## Sn3Ge2 [F222], Si substituting for Sn (site 2 of 3), 1 in 18
DFT-PBEsol results
average DOS within approximately ±0.4 eV of the Fermi level: 0.094 states/eV per atom

## Ti2AlSn [P4/mmm]
DFT-r2SCAN results
length of lattice vector a: 4.086 angstrom
cell length c: 4.175 angstrom